Calculated properties

DFT-r2SCAN predicts that WAl4 (space group Cm) has a width of the hyperbolic range of photon energy of 0.00 eV, a chroma C* of 1, a lightness L* of 77.2, a redness a* of 0.00, a yellowness b* of -1 and a least plasma energy over polarisations of 1.34 eV.

DFT-r2SCAN gives Ti2Si (112) (space group I4/mcm) a surface energy of 2.36 J/m².